Computed values

crystal & space group & case & theory & average volume per atom [Å³/atom] \\
\hline
monoclinic SnSiO$_{4}$ & No. 3 & - & PBEsol & 13.9 \\
tetragonal InGaY$_{2}$N$_{4}$ & No. 82 & 10 GPa & PBEsol & 14.4 \\